Mg2Zr2Zn (I4/mmm) by PET-OMat-S (machine-learned potential) → lowest optical phonon at the zone centre (negative if imaginary) 92.30 cm⁻¹
Sc5NiAg4, (110)-oriented slab, about 9 Å thick (on the ordered crystal's own axes), with Au for the outermost Ag by BEEF-vdW → work function 3.65 eV
Ba2SiTe4 (Ama2, #40) by PET-OMat-S (machine-learned potential) → volume 40.3 Å³ per atom
Rh3Sn4 (R-3m) by DFT-HSE06 → density of states within about 0.2 eV of the Fermi level 0.342 states/eV per atom
Ti2Ge (P4/nmm, #129), (1 0 0) face, 11.0 Å film by HSEsol → density of states within about 0.2 eV of the Fermi level 0.895 states/eV per atom
La8PtGe5 (I-4), neutral La vacancy (9-fold site), 28-atom cell, from the pure elements by AM05 (remark: doubtful: it includes the strain energy of another functional's geometry) → defect formation energy 3.05 eV
In2GaAlTe4 (I-42m, #121), (1 0 0) face, 4.1 Å film by DFT-r2SCAN → ionization potential 5.35 eV
Heusler FeCo2Ge (Fm-3m), Cr substituting for Co, 1 in 16 by MACE-MPA-0 (machine-learned potential) → substitution energy 0.55 eV